Calculated properties

Calculations on the (Cl(O) + Ca(Zr)) complex in baddeleyite (ZrO2) (charge 0, spin 1/2, on the O site with 3 Zr at a mean 2.09 Å, about C1 symmetry, nucleus: Zr with 6 O at 2.06 to 2.19 Å and 1 Cl at 2.48 Å, 4.42 Å from the atom with the most spin) with DD-PBE0 on HSE06 geometries (remark: this charge is never the stable one; the isotropic part lacks core polarization) yield a ⁹¹Zr anisotropic hyperfine coupling constant b (A∥ = a + 2b) of -0.71 MHz.